Cl-terminated Ge(001)-(2×1) except at the reaction site, reaction C2H2(g) → C2H2* (addition to dangling bonds; one C atom bonds to each site) at the two atoms of one dimer (bare Ge and bare Ge), 2.56 nm² supercell
functional: r2SCAN+rVV10
remark: this method missed its lab check on barriers
E$_{a}$ (relative to the adsorbed state): 0.26 eV
ΔE$_{TS}$ with reactants at infinite separation as reference: -0.63 eV
reverse activation barrier E$_{a}$(rev): 1.63 eV

α-cristobalite SiO2(101) with 4.9 single silanols per nm², reaction O-H* + SiMe2(OMe)2 → O-SiMe2(OMe)* + MeOH (first ligand exchange), 1.63 nm² cell
functional: r2SCAN+rVV10
remark: this method missed its lab check on barriers; a higher saddle may lie on the way
forward barrier from the adsorbed state: 1.20 eV
saddle-point energy relative to the reactant asymptote: 0.22 eV
back-reaction barrier from the surface-bound products: 1.38 eV